Calculated properties

PBEsol run on antipolar Pbca phase of HfO2 with 3.12% Si substitution on the cation sublattice, stress-free, one quasi-random Hf31SiO64 cell (remark: not checked against measurements) finished: ΔE vs. Pca2_1 = -3.3 meV per formula unit
RPBE run on isolated Si adatom on Co(0001) (remark: not checked against measurements) finished: energy change on adsorbing an isolated atom on the surface (negative if bound) = -4.350 eV
RPBE-D3(0) on r2SCAN+rVV10 geometries run on one He atom on free-standing pristine monolayer InSe (remark: r2SCAN+rVV10 missed its lab check on the few such cases measured; partly strain, at r2SCAN+rVV10's lattice constant) finished: relative energy of the membrane-crossing TS (free gas + sheet = 0) = 1.44 eV, activation energy for permeation from the physisorbed state = 1.45 eV, energy barrier from the in-pore well to the highest point of the permeation path = 0.84 eV
r2SCAN with HSE06 band edges run on cubic Cu2O (Pn-3m), substitutional Na on the Cu site, with the pure elements as reservoirs (remark: not converged with the cell's size; not checked against measurements) finished: defect formation energy at mid-gap = -1.30 eV, q minimizing the formation energy E_f(q) at EF = Eg/2 above the VBM = 0.00 e
rev-vdW-DF2 run on bare Ru(0001) surface, ordered monolayer of the thiol C2H6S (R-SH → RS* + ½ H2, R = ethyl), 3.97 molecules per nm², 1 per cell (remark: this kind of calculation missed its lab check) finished: SAM thickness (uncoated surface's top atom to molecules' top atom, H atoms excluded) = 3.7 angstrom
r2SCAN+rVV10 run on Hf(OiPr)4 adsorbed on amorphous SiO2 with 4.1 F per nm², coverage 0.69 per nm², intact (remark: one small patch, and a learned potential made the glass; the surface is metastable, as it has a lower form) finished: surface preparation energy (distortion to the adsorption geometry) = 3.48 eV, energy cost of distorting the adsorbate from its free geometry to its adsorbed geometry = 1.45 eV, interaction energy between the deformed adsorbate and the deformed surface = -6.29 eV, nonlocal dispersion contribution to the adsorption energy = -0.77 eV
RPBE run on Si dangling bond with two Si and one O back bonds near the Si(001)/HfO2 interface, 0.4 Å into the Si from interface 1, the upper (001) face of Si against HfO2, total charge 0, reaction: Si• + H2O → Si-OH + H (remark: one path at one site in one model; the released atom ends up bonded, not free; not checked against measurements) finished: EIS − E(DB⁰) − E(H2O, gas) = 0.43 eV, ETS relative to neutral DB + H2O(g) = 1.52 eV, EFS − E(DB⁰) − E(H2O, gas) = 0.06 eV
PBE0-D3(BJ)/SMD//B3LYP-D4 run on breaking of the Si–C bond in Si(OH)3-CH2SiH3 (model cluster for SiC or SiCO) by aqueous H3PO4, 3 further explicit waters, etchant at 1 mol/L, dissociative path (remark: this method missed its lab check; the change with temperature is unreliable) finished: log10 of the pseudo-first-order Eyring rate constant per bond in s⁻¹ at 80 °C and 1 mol/L etchant = -9.0, log10 of the pseudo-first-order Eyring rate constant per bond in s⁻¹ at 160 °C and 1 mol/L etchant = -6.9
r2SCAN on r2SCAN+rVV10 geometries run on organosilica glass (SiCOH) with Si:CH3 = 3:1 (model composition Si30C10O55H30), reaction Si-O + NH3 → Si-NH2 + H-O of one molecule with one Si-O bond, at one 1.6 Å bond picked as typical, with the attacked Si bonded to 4 O, and the leaving O to 2 Si at an angle of 153° to the bond (remark: not checked against measurements; the glass is a bond-switching model) finished: encounter complex energy relative to the infinitely separated molecule and glass = 1.45 eV
B2GP-PLYP-D3(BJ)//ωB97X-D3(BJ) run on electron-induced cleavage of a free SiF(OH)3 molecule into neutral SiF(OH)2, the OH⁺ fragment ion and 2 outgoing electrons (remark: not checked against measurements) finished: thermodynamic threshold (T = 0 K) = 18.76 eV
r2SCAN+rVV10 run on non-crystalline HfO2, reaction Hf-O + HCl → Hf-Cl + H-O of one molecule with one Hf-O bond, at one 2.12 Å bond picked as typical, with the attacked Hf bonded to 6 O, and the leaving O to 4 Hf at angles of 89°, 102° and 137° to the bond, before the molecule comes (remark: a learned potential made the glass) finished: net charge on the attacked Hf by Bader partitioning = 2.63 e, AIM charge on the departing oxygen atom = -1.33 e
r2SCAN+rVV10 run on InMe3 adsorbed on GaN(0001), with OH on three in four of the top Ga atoms and H2O on the rest, coverage 0.95 per nm², intact (remark: not checked against measurements; the slab has an unscreened polarization field; the surface is metastable, as it has a lower form; a bond of the surface opens) finished: adsorption energy, defined as E(adsorbate/surface) − E(surface) − E(free adsorbate) = -0.95 eV
r²SCAN run on wurtzite-type Al0.75Sc0.25N with lanthanum substituted on 16.7% of the cation sites, (0001) film at +2% biaxial strain, one quasi-random Al28Sc12La8N48 cell (remark: not checked against measurements) finished: κ⊥ (static, perpendicular to c, fixed strain) = 13.41, low-frequency dielectric constant for E ∥ c, clamped cell = 17.28
LDA run on Hf0.5Zr0.5O2:Yb (12.5 cat%) in the monoclinic P21/c phase with compensating V_O on 3.12% of sites, stress-free, one quasi-random Hf14Zr14Yb4O62 cell finished: mean static k value at fixed strain = 17.4, lowest principal static κ at fixed strain = 14.8, ε2^S (static, ε1^S ≤ ε2^S ≤ ε3^S, principal values) = 17.9, greatest principal value of the static relative permittivity tensor at zero strain change = 19.5
optB88-vdW//r2SCAN+rVV10 run on clean Mo(110) surface, reaction Ru(tmm)(CO)3 → Ru(tmm)(CO)2* + CO* (Ru(tmm)(CO)3 = tricarbonyl(trimethylenemethane)ruthenium) at a full inhibitor layer of bis(dimethylamino)dimethylsilane (bound by SiMe2(NMe2)2 → SiC6H17N2* + ½ H2; 2.0 per nm²), 1.54 nm² cell (remark: not checked against measurements; from a constrained structure, not a true saddle; the inhibitors move aside, over an unknown barrier; the top may be a constrained point on the way into the layer) finished: ΔE‡ relative to the separated reactants = -0.35 eV, shift of the transition-state energy by the inhibitor, inhibited less uninhibited surface, each at its best site = 4.14 eV
PBEsol run on polar orthorhombic (Pca21) ZrO2 with Fe on 6.25% of the cation sites and compensating vacancies on 1.56% of the O sites, stress-free, one quasi-random Zr30Fe2O63 cell, uniform polarization reversal with the polar and spacer layers swapping roles (remark: the same calculation in r2SCAN+rVV10 missed its lab check; real films switch at far lower fields) finished: Ec (intrinsic, max. path slope, forward) = 6.2 MV/cm, intrinsic coercive field from the maximum slope of the switching path, backward = 6.5 MV/cm